{"compound": "CdI2-type SiS2", "space_group": "P-3m1", "system": "carriers: holes, per-atom: 0.1", "method": "DFT-r2SCAN", "remark": "the doped crystal may be unstable", "superconducting critical temperature Tc at a hole concentration of 0.1 per atom in r2SCAN [K]": 18.9, "superconducting Tc from an anisotropic r2SCAN calculation at a hole concentration of 0.1 per atom [K]": 22.5, "λ (r2SCAN, 0.1 holes/atom)": 1.07, "r2SCAN ωln for hole doping of 0.1 per atom [meV]": 18.9}
{"compound": "Ga4SnSb2Se", "space_group": "No. 82", "method": "r²SCAN+rVV10", "magnetization M [μB per atom]": 0.0}
{"compound": "antiperovskite Ca3SbN", "method": "AMSET without the carriers' screening of phonons (r²SCAN's bands fitted to HSE06's, with spin-orbit coupling)", "ratio of POP to total scattering rate for holes in the pristine crystal at T = 600 K [%]": 99, "p-type power factor anisotropy at 600 K (AMSET, best-axis peak over worst-axis value at the same doping)": 1.0, "peak thermoelectric power factor (PF) for holes along the most favorable axis calculated with AMSET at 600 K [μW/(cm K²)]": 5.7, "AMSET electrical conductivity at 600 K for a hole concentration of 10¹⁹ cm⁻³ [S/cm]": 70, "AMSET-calculated mobility at 600 K for a hole concentration of 10¹⁹ cm⁻³ [cm²/(V s)]": 44}
{"compound": "WCo2B4", "space_group": "No. 71", "method": "r²SCAN with the coupling to phonons", "r2SCAN Sommerfeld coefficient [mJ/(mol K²)]": 4.12}
{"compound": "tetradymite-type Bi2Te2Se", "space_group": "R-3m", "method": "DFT-r2SCAN", "magnetization M [μB per atom]": 0.0}
{"compound": "B1 CaO", "lab value": "density = 3.35 g/cm³ (halite, calculated from molar volume), cohesive energy = 1062 kJ/mol (standard enthalpy of atomization)", "method": "r²SCAN+rVV10", "mass per unit volume [g/cm3]": 3.41, "ΔE vs. competing phases [meV per atom]": -976, "cohesive energy per atom [eV/atom]": 5.81}
{"compound": "Cd3Te2S", "space_group": "No. 156", "method": "Boltzmann equation in r²SCAN+rVV10", "Wigner coherence term as a fraction of the total lattice thermal conductivity at 300 K (r2SCAN, Boltzmann transport) [%]": 2.55, "lattice thermal conductivity anisotropy ratio κ_max/κ_min at 300 K (BTE, r2SCAN)": 1.14, "minimum over directions of the lattice thermal conductivity κl at 300 K from r2SCAN Boltzmann transport [W m⁻¹ K⁻¹]": 2.85, "mean ratio of phonon line width to phonon frequency at 300 K (DFT-BTE, r2SCAN) [%]": 2.87, "mean κ_lat at T = 300 K obtained by solving the phonon Boltzmann equation with r2SCAN force constants [W m⁻¹ K⁻¹]": 3.11}
{"compound": "ReAlGe", "space_group": "I4mm", "method": "r²SCAN+rVV10", "atomic volume [A^3/atom]": 14}
{"compound": "MgNiF6", "space_group": "No. 148", "method": "r²SCAN-L", "volume coefficient of the ¹⁹F magnetic shielding [ppm per %]": -0.53, "Ω_max(¹⁹F) [ppm]": 100}
{"compound": "Nd5AsTe4", "space_group": "No. 139", "method": "r²SCAN+rVV10", "incompressibility [GPa]": 65}
{"compound": "Mn4RhS8", "space_group": "No. 12", "method": "DFT-HSE06", "computed Eg (direct) [eV]": 0.35}
{"compound": "Lu2HgO4", "space_group": "No. 12", "system": "temperature: 300, grain: 20, mass of: Hg, mass: 24.0", "method": "Boltzmann equation in the hybrid HSE06, with Hg's mass set to 24", "κC/(κP + κC) at T = 300 K (phonon BTE, HSE06, mass substitution on one element) [%]": 11.10, "HSE06-BTE ratio of four-phonon to total scattering for heat-conducting modes at T = 300 K, with the mass of one atomic species altered [%]": 19.3, "MFP above which phonons carry half of the heat at 300 K (HSE06 Boltzmann transport, mass of one element altered) [nm]": 28.8, "a-axis phonon thermal conductivity κph at T = 300 K from HSE06 Boltzmann transport with one element's mass artificially changed [W m⁻¹ K⁻¹]": 3.37, "κph,b (300 K, HSE06 BTE, modified mass for one atomic species) [W m⁻¹ K⁻¹]": 3.86, "κph parallel to c at 300 K from the Peierls–Boltzmann equation at the HSE06 level, with one element assigned a different mass [W m⁻¹ K⁻¹]": 3.27}
{"compound": "Ag4Au3", "space_group": "Immm", "method": "DFT-r2SCAN", "modulus of rigidity [GPa]": 29, "E [GPa]": 82}
{"compound": "ordered Ga0.5Al1.5O3", "space_group": "No. 146", "method": "r²SCAN+U, of the electrons alone, at long wavelengths", "double refraction": 0.015, "index of refraction (n)": 1.811}
{"compound": "Ba3Au2Sn3(0 4 1) slab", "space_group": "No. 63", "method": "DFT-PBEsol", "electron work function [eV]": 2.7}
{"compound": "ZnIn2SeS3", "space_group": "No. 1", "method": "DFT-r2SCAN", "modulus of rigidity [GPa]": 20, "E [GPa]": 52}
{"compound": "AlGeP", "space_group": "P3m1", "method": "a fit to the RPA's screening (on r²SCAN's bands)", "screening wave vector [Å⁻¹]": 1.20}
{"compound": "MgTi5O11", "space_group": "No. 62", "method": "DFT-r2SCAN", "mass per unit volume [g/cm3]": 3.72, "ΔE vs. competing phases [meV per atom]": 65, "cohesive energy per atom [eV/atom]": 6.55}
{"compound": "Hf5Al2C3", "space_group": "No. 166", "method": "r²SCAN+rVV10", "magnetization M [μB per atom]": 0.0}
{"compound": "Sr6YRh(BO3)6", "space_group": "No. 148", "method": "DFT-HSE06", "atomic volume [A^3/atom]": 12}
{"compound": "HgBeSe2", "space_group": "No. 122", "method": "DFT-r2SCAN", "a-axis lattice thermal conductivity at 300 K (r2SCAN, phonon BTE) [W m⁻¹ K⁻¹]": 1.57, "BTE-calculated b-direction phonon thermal conductivity κph at 300 K in r2SCAN [W m⁻¹ K⁻¹]": 1.57, "κL along c at 300 K (r2SCAN-BTE) [W m⁻¹ K⁻¹]": 1.40, "Λ at κ_cum/κL = 0.5 (r2SCAN phonon BTE, 300 K) [nm]": 66.8, "average LTC at 300 K excluding isotope scattering, from r2SCAN Boltzmann transport calculations [W m⁻¹ K⁻¹]": 1.52, "proportion of heat-carrying phonon scattering due to four-phonon interactions in an r2SCAN BTE calculation at 300 K [%]": 27.0}
{"compound": "MgZn2Te3", "space_group": "Imm2", "method": "r²SCAN+rVV10", "Debye sound velocity [km s⁻¹]": 2.20, "max. P-wave velocity VP over all directions [km s⁻¹]": 4.09, "slowest speed of sound in any crystal direction [km s⁻¹]": 1.56, "characteristic acoustic impedance of the polycrystalline material [MRayl]": 19.1, "amorphous limit of the lattice thermal conductivity at 300 K from the Cahill model [W m⁻¹ K⁻¹]": 0.43}
{"compound": "HgWO4", "space_group": "No. 15", "lab value": "formation enthalpy = -937 kJ/mol (298 K)", "method": "r²SCANh", "formation energy [eV/atom]": -1.7}
{"compound": "HfVMo", "space_group": "Imma", "method": "DFT-r2SCAN", "formation energy [eV/atom]": -0.1}